Computed values

Al$_2$Cu$_2$Y (Fmmm) by PBEsol → lattice parameter a 5.895 Å, lattice constant b 5.914 Å, mass density 5.246 g/cc, average nearest-neighbor distance 2.560 Å, mean nearest-neighbour (NN) distance of aluminum for a coordination number of 5 2.427 Å
Sc$_4$P$_3$Te (P6$_3$/mmc), Se$_{\mathrm{P}}$ center (site 1 of 2), 1 out of 18 by r2SCAN → lattice parameter a 3.847 Å, lattice constant c 25.37 Å, mean distance between the dopant and its 6 nearest neighbours 2.747 Å, relative change in volume per atom 0.286 %
GSO (gadolinium oxyorthosilicate), As$_{\mathrm{Si}}$ center, 1 out of 4 by PBEsol → lattice parameter a 9.210 Å, lattice constant b 6.957 Å, lattice constant c 6.734 Å, mean distance between the dopant and its 4 nearest neighbours 1.814 Å, relative change in volume per atom 1.766 %
BiLa$_{14}$Mg (P4/mmm) by r2SCAN → lattice parameter a 7.242 Å, lattice constant c 10.69 Å